Computed values

r²SCAN+rVV10 and r²SCAN predicts that MgAl<sub>2</sub>Te<sub>3</sub>Se (P1, triclinic) (remark: signs depend on the cell's orientation) has a piezoelectric modulus e<sub>31</sub> of 0.01 C m⁻², a piezoelectric modulus e<sub>32</sub> of -0.04 C m⁻², a piezoelectric modulus e<sub>33</sub> of 0.00 C m⁻², a piezoelectric modulus e<sub>34</sub> of 0.02 C m⁻², a piezoelectric modulus e<sub>35</sub> of 0.01 C m⁻² and a piezoelectric modulus e<sub>36</sub> of -0.14 C m⁻².
r²SCAN+U gives MgTiO(BO<sub>3</sub>) (P2<sub>1</sub>/c, monoclinic) (remark: without LO-TO splitting) a highest Γ-point phonon frequency of 1424 cm⁻¹.
r2SCAN predicts that TiTaB<sub>2</sub> (Amm2, orthorhombic) has a phonon energy at 50% accumulation of the 77 K electrical resistivity of 20 meV.
r2SCAN predicts that X1-La<sub>2</sub>SiO<sub>5</sub> (at T = 300 K) has a cutoff frequency for 50% of the phonon heat transport of 48 cm⁻¹ and a cutoff frequency for 90% of the phonon heat transport of 145 cm⁻¹.
r²SCAN+rVV10 gives Al<sub>2</sub>Si<sub>4</sub>O<sub>10</sub>(O<sub>2</sub>) (P-1, triclinic) (remark: without LO-TO splitting) a highest Γ-point phonon frequency of 1126 cm⁻¹.
HSE06 predicts that VF<sub>3</sub>·2H<sub>2</sub>O (P2<sub>1</sub>/c, monoclinic) has an ε<sub>∞</sub> of 2.30, a refractive index of 1.52, a birefringence Δn of 0.052, a reflectivity below the band gap of 0.042 and a clamped-ion polarisability of 6.49 Å³ per formula unit.
r²SCAN+U gives Ni2ZrSnO6 (R3) (at 300 K) an a-axis lattice thermal conductivity of a single 100 nm grain of 6.8 W/m-K, a b-axis κ<sub>ph</sub> within one 100 nm crystallite of 6.8 W/m-K and a c-axis lattice thermal conductivity of a single 100 nm grain of 7.1 W/m-K.
r²SCAN+rVV10 gives HgGa<sub>2</sub>Se<sub>2</sub> (R-3m, rhombohedral) (remark: At 298 K the displacement of Hg is too large for harmonic theory to hold) a F<sub>vib</sub> including zero-point energy at 50 K of 22 meV/atom, a F<sub>vib</sub> including zero-point energy at 100 K of 13 meV/atom, a F<sub>vib</sub> including zero-point energy at 200 K of -19 meV/atom, a F<sub>vib</sub> including zero-point energy at 298 K of -61 meV/atom, a F<sub>vib</sub> including zero-point energy at 600 K of -234 meV/atom and a F<sub>vib</sub> including zero-point energy at 1000 K of -523 meV/atom.